{"formula": "clean Pt(111) compared with amorphous HfO2 with an OH density of 6.7 nm⁻²", "case": "initial uptake of tetrakis(dimethylamido)hafnium after the inhibitor acetylacetone (enol) (100 Pa; a full layer wherever it stays), precursor gas at 10 Pa", "xc": "transition-state theory on rev-vdW-DF2//r2SCAN+rVV10 (no better than guessing on published processes)", "remark": "this method missed its lab check on sticking probabilities; first steps on ideal surfaces, not a film's selectivity; one patch of a glass that a learned potential made; the limits are for a further step that takes 1 s or no time; this approach missed its lab check on selectivity; uptake on HfO2 may be too low", "log10 uptake-rate ratio, Pt(111) over HfO2, at 150 °C (lower bound)": 14.4, "log10 uptake-rate ratio, Pt(111) over HfO2, at 250 °C (lower bound)": 11.8, "upper bound for the uptake rate on Pt(111) relative to that on HfO2, as log10, at 150 °C": 20.6, "upper bound for the uptake rate on Pt(111) relative to that on HfO2, as log10, at 250 °C": 19.5}